First-principles data

Hf5SnSb2 in #140 was studied in SevenNet-l3i5 (machine-learned potential), where its formation enthalpy equals -0.46 eV/atom.

Within GGA-PBEsol, Cu4Zn2Ge2S4TeSe3 in P1 is found to have a formation enthalpy of -0.37 eV/atom.

Within OFR2, TiFe3Al2 in P4/mmm (remark: doubtful: it includes the strain energy of another functional's geometry) is found to have a formation enthalpy of -0.36 eV/atom.

Within r²SCAN, Zr12Al5InN6 in #189 is found to have a formation enthalpy of -1.23 eV/atom.

Within PET-OMat-S (machine-learned potential), Sc4LiAg3Se8 in I-4 is found to have a formation enthalpy of -1.19 eV/atom.

Within SevenNet-0 (machine-learned potential), LaBi3In4O12 in Pm is found to have a formation enthalpy of -1.69 eV/atom.

MgZnGa2Al2O8 in #44 was studied in DFT-LDA, where its formation enthalpy equals -2.66 eV/atom.

Cu3Sn2Bi in #194 was studied in r²SCAN, where its formation enthalpy equals 0.07 eV/atom.